First-principles data

Compound, Symmetry, Case, Functional, Remark, Result
LiRbBr2, "Immm, #71", "(1 0 0) surface, 4.3 Å film", vdW-DF3-opt2, -, ionization energy 6.34 eV
Al5Ni2RhRu2, "P4mm, #99", "neutral vacancy on the Ru sublattice (V_Ru) (8-fold site), 40-atom cell, from the pure elements", r²SCAN, -, formation energy 1.51 eV
Ni3RuV4Zr4, "Amm2, #38", "neutral H interstitial defect (H_i), 36-atom cell", PBEsol, -, density of states within about 0.4 eV of the Fermi level 1.053 states/eV per atom
filled β-Mn-type Pt2Mo3N, -, "(0 0 1) surface, 3.4 Å film", HISS, -, calculated band gap 0.00 eV
Li2SO4, "Cmcm, #63", "neutral vacancy on the Li sublattice (V_Li) (4-fold site), 42-atom cell", PBEsol, doubtful, net spin moment of the cell 0.252 μB; largest spin moment on one atom 0.019 μB
AgZn2BO4, I-42m, "(100) surface, 4.7 Å film", PBEsol, -, surface energy 1.38 J/m²
Pb5CdS6, C2/m, "(010) surface, 12.3 Å film", PBEsol, -, surface energy 0.40 J/m²
PdPt2Ca4, -, "(0001)-oriented film, about 8 Å thick (on the ordered crystal's own axes), with Sr for the outermost Ca", mBEEF, doubtful, work function 2.35 eV
Ga7Cu2Sr3, "C2/m, #12", "(1 0 0) surface, 13.7 Å film", BEEF-vdW, -, work function 3.32 eV
MoWTa3, "C2/m, #12", -, PBEsol, -, density of states within about 0.2 eV of the Fermi level 0.764 states/eV per atom
Ag2H2F5, "Immm, #71", -, r²SCAN, -, formation energy -1.40 eV per atom
K2SbBr5, C2, "(001) surface, 15.7 Å film", HISS, doubtful: it includes the strain energy of another functional's geometry, surface energy 0.06 J/m²
In2Co, "Fddd, #70", "(1 0 0) surface, 3.9 Å film", PBEsol, -, work function 4.23 eV
AgMgF4, "P21/c, #14", -, PBEsol, without LO-TO splitting, highest zone-center phonon 475 cm⁻¹
NiErC2, "Amm2, #38", "(0 1 0) surface, 4.5 Å film", PBEsol, doubtful, density of states within about 0.2 eV of the Fermi level 2.117 states/eV per atom
zinc-blende SiGe, -, "Cu substituting for Si (Cu_Si), 1 in 27", PBEsol, doubtful, substitution energy 1.28 eV